With Boltzmann equation in r2SCAN+U, we obtain for CaVO₂ (space group #166) a relative contribution of phonon coherences to the lattice thermal conductivity at room temperature (BTE, r2SCAN+U) of 0.38 % and a mean relative phonon linewidth at room temperature (r2SCAN+U) of 0.7 %.